Computed values

formula, space group, theory, result, measured
AgNO3, "P4_332, cubic", r2SCAN+rVV10, density 2.12 g/cm³; cohesive energy 3.53 eV/atom, "AgNO3 (orthorhombic, Pbca): density 4.35 g/cm³"
Be9C3N2, "Pnnm, orthorhombic", r²SCAN, density 2.54 g/cm³; energy above competing phases 45 meV/atom; cohesive energy 5.33 eV/atom, -